Calculated properties

surface-bound SiCl on the (0001) facet of cobalt, lateral cell area: 0.85 nm²
functional: rev-vdW-DF2
remark: not checked against measurements; at best metastable in rev-vdW-DF2; a forced packing, past saturation
mean formation energy per adsorbate (11.8 per nm², against SiH4(g), HCl(g) and H2(g)): -1.41 eV
mean formation energy per adsorbate (12.9 per nm², against SiH4(g), HCl(g) and H2(g)): -1.01 eV

freestanding HfO2 membrane with (101) faces and 8 cation layers, derived from the polar oIII polymorph (Pca2_1), c as polar axis, F⁻ bound to the positive polar surface and F on O sites of the negative one, areal density 2 per 36 Å² each
functional: r2SCAN on r2SCAN+rVV10 geometries
remark: not checked against measurements
energy of the crystal that it was cut from relative to the bulk monoclinic (P21/c) phase: 61.7 meV per cation

the sublimation Sn(Me)3(OH)(s) → Sn(Me)3(OH)(g), chain structure, space group P21, an ordered model of a disordered crystal
functional: rev-vdW-DF2
remark: this method missed its lab check on differences between like compounds; probably too high, as the crystal has no thermal expansion or disorder
sublimation entropy at 298 K and 1 bar: 217 J/(mol K)

surface reaction CCHCHCHC(C)CHC* + O* ⟶ CCHC(C)CHCHCC* + OH* on the Ru(0001) slab
functional: rev-vdW-DF2
remark: this method missed its lab check
activation barrier from the separately adsorbed reactants: 1.98 eV

gaseous C2F5I⁻, doublet, anion of: pentafluoroiodoethane
functional: ωB97X-D3(BJ)
zero-point energy: 0.661 eV
lowest harmonic wavenumber: 56 cm-1
highest harmonic wavenumber: 1331 cm-1

surface reaction CH2C(O)CHO* + O* ⟶ CH2C(O)CO* + OH* on the Cu(111) slab
functional: harmonic transition-state theory on r2SCAN+rVV10//rev-vdW-DF2
remark: the same calculation in rev-vdW-DF2 missed its lab check on barriers
log10 of the forward rate constant in s⁻¹ (200 °C, per site at unit coverages): 0.7
log10 of the forward rate constant in s⁻¹ (300 °C, per site at unit coverages): 3.0
log10 of the forward rate constant in s⁻¹ (400 °C, per site at unit coverages): 4.6
log10 of the backward rate constant in s⁻¹ (300 °C, per site at unit coverages): 1.6

NH3/α-Al2O3(0001) adsorption system, bare surface, not dissociated, surface concentration 0.73E14 cm-2
functional: r2SCAN+rVV10
deformation energy of the surface: 0.28 eV
deformation energy of the adsorbate: 0.01 eV
interaction energy of the deformed adsorbate and surface: -2.12 eV
nonlocal dispersion term of the adsorption energy: -0.11 eV
zero-point energy change on adsorption: 0.12 eV
highest harmonic wavenumber of the adsorbate: 3567 cm-1

a 5-layer stack of MoS2 in AbA BcB CaC AcA CaC stacking, sites lettered from the bottom, anions in capitals
functional: HSE06 on r2SCAN+rVV10 geometries
remark: not checked against measurements
valence band maximum relative to the vacuum above (at Γ): -5.779 eV
share of the valence band maximum on layer 1 from the bottom: 3 %
share of the valence band maximum on layer 2 from the bottom: 21 %
share of the valence band maximum on layer 3 from the bottom: 40 %
share of the valence band maximum on layer 4 from the bottom: 29 %
share of the valence band maximum on layer 5 from the bottom: 6 %

amorphous phase of InGaZnO4 (3 K/ps quench), Zn atom (neighbours O at 1.92, 2.10 and 2.11 Å; H at 1.58 Å; nearest metal Ga at 2.94 Å; 1.58 Å from the defect) at an O vacancy holding one H (charge -1; as H on metal; the missing O was bonded to 1 Ga and 3 Zn; nearest metals Zn at 2.0 Å, Ga at 2.0 Å, In at 2.1 Å, Zn at 2.8 Å and Ga at 2.9 Å)
functional: r2SCAN ΔSCF
remark: not checked against measurements; a learned potential made the glass; metals trap two of the electrons, and in HSE06 such forms are almost never as stable as charge +1; without the cell's charged background, about 0.2 eV higher per unit of positive charge
core-level Zn 2p binding-energy shift (relative to its element's mean in the defect-free film): 0.22 eV

wurtzite GaN with 33.3% In on the cation sublattice, zero stress, one Ga32In16N48 special quasirandom structure (SQS), single-domain
functional: r²SCAN
remark: not checked against measurements
elastic constant C11: 301 GPa
elastic constant C12: 123 GPa
elastic constant C13: 96 GPa
elastic constant C33: 324 GPa
elastic constant C44: 77 GPa

amorphous form of In2O3, In atom (bonded to 5 O; 3.17 Å from the defect) at an O vacancy holding one H (charge -1; as H on metal; the missing O was bonded to 3 In; nearest metals In at 2.1 Å, In at 2.4 Å, In at 2.5 Å, In at 3.2 Å and In at 3.6 Å)
functional: r²SCAN
remark: not checked against measurements; a learned potential made the glass; it may ionize in a larger cell; metals trap two of the electrons, and in HSE06 such forms are almost never as stable as charge +1; includes a lasting rearrangement of the glass; without the cell's charged background, about 0.2 eV higher per unit of positive charge; with the core hole its sign may differ
initial-state In 1s binding-energy shift (relative to its element's mean in the defect-free film): 0.03 eV
initial-state In 1s binding-energy shift (relative to the same atom without the defect): -0.13 eV

TaHF2 + H⁻ channel of DEA to gaseous TaH2F2
functional: ωB97M-V//ωB97X-D3(BJ)
remark: not checked against measurements; a ground state's spin is unsure
thermochemical threshold energy at 0 K: 2.33 eV

YF3(010) surface, ligand transfer F* + SiCl2(CH3)2 → Cl* + SiFCl(CH3)2, which hands Cl to a top Y atom (originally bonded to 8 F), A = 1.66 nm² per surface cell
functional: r2SCAN+rVV10
zero-point correction to the adsorption energy before reaction: 0.02 eV
zero-point correction to the reaction energy (from the separated reactants to the separated products): 0.01 eV

aqueous equilibrium [Au(H2O)2]⁺ + C3H2O4²⁻ ⇌ [Au(C3H3O4)(OH)]⁻ + H2O, ligand, in any protonation state: malonate
functional: ωB97M-V/C-PCM//B3LYP-D4 with no outer waters
remark: the same calculation in ωB97M-V/SMD missed its lab check
log10 of the binding constant at 25 °C: 22.1

C2H4 adsorbed on Si(100)-(2×1), with one OH and one H on each dimer, and every OH on the same side of the row, coverage 0.85 per nm², intact
functional: RPBE-D3//r2SCAN+rVV10
remark: not checked against measurements; at best metastable, as a reacted form is lower in r2SCAN+rVV10
adsorption energy (negative if bound): -0.31 eV

Mg3Ir (P63cm), r2SCAN structure
functional: r2SCAN + spin-orbit coupling + Boltzmann transport with a constant relaxation time
remark: the same calculation in r2SCAN missed its lab check on Hall coefficients for a constant mean free path; the mean Hall coefficient's sign depends on the scattering that is assumed
ordinary weak-field Hall coefficient at 295 K (negative if electron-like) (field along a): 0.532 ×10⁻¹⁰ m³/C
ordinary weak-field Hall coefficient at 295 K (negative if electron-like) (field along c): 4.96 ×10⁻¹⁰ m³/C
ordinary weak-field Hall coefficient at 295 K (negative if electron-like) (averaged over directions): 2.01 ×10⁻¹⁰ m³/C